Simulation summary

formula & space group & system & measured & method & remark & computed band gap [eV] \\
\hline
ZnHg$_{2}$Mg$_{2}$Te$_{5}$ & R3m & - & - & DFT (PBEsol) & doubtful: the gap is so narrow that the bands may be crossed or inverted & 0.1 \\
36H-SiC & - & [0001], [11$\bar{2}$0] shear strain component = +4.5% & unstrained SiC (4H, P63mc): band gap 3.23 eV (300 K) & GFN1-xTB (tight binding) & - & 2.0 \\
AlGa$_{2}$B$_{2}$P$_{5}$ & R3m & uniaxially strained by +2% along [0001], zero transverse strain & - & DFT (PBEsol) & - & 0.5 \\
Cd$_{2}$SSe & R$\bar{3}$m & [1$\bar{1}$00], [11$\bar{2}$0] shear strain component = +4.5% & - & r2SCAN meta-GGA & doubtful: the gap is so narrow that the bands may be crossed or inverted & 0.1 \\